Computed values

[GW (G0W0@r²SCAN)] NbO6SbTi [P-1, No. 2], start: r²SCAN: theoretical band gap = 4.0 eV